DFT results

Crystal & Symmetry & Case & Theory & Remark & Surface energy [J/m²] & measured \\
\hline
Ca$_{2}$Zn$_{3}$Ge & No. 26 & (110) surface plane, 11.4 Å film & DFT-LDA & doubtful: it includes the strain energy of another functional's geometry & 1.56 & - \\
SrZn$_{2}$F$_{6}$ & No. 12 & (010) surface plane, 8.0 Å film & r2SCAN+SOC & - & 0.49 & - \\
Nb$_{5}$Mo$_{4}$Cu & No. 123 & (110) surface plane, 9.1 Å film & r2SCAN+SOC & doubtful: it includes the strain energy of another functional's geometry & 2.58 & - \\
Y2PtTe & R3m & (11-20) surface, 10.3 Å film & PET-OMAD-S (machine-learned potential) & - & 1.01 & - \\
TlInF$_{3}$ & No. 12 & (010) surface plane, 8.7 Å film & DFT-LDA & doubtful: it includes the strain energy of another functional's geometry & 0.48 & - \\
Ti4Nb3 & I4/mmm & (110) surface, 11.5 Å film & HISS & doubtful: it includes the strain energy of another functional's geometry & 2.08 & - \\
bcc vanadium & - & (111) surface plane, 16.2 Å film & r2SCAN+D3(BJ) & - & 3.60 & V (bcc, Im-3m): mean surface energy 2.5 J/m² \\
Ta$_{5}$WMo$_{6}$ & No. 71 & (001) surface plane, 13.5 Å film & GGA-PBEsol & - & 3.06 & - \\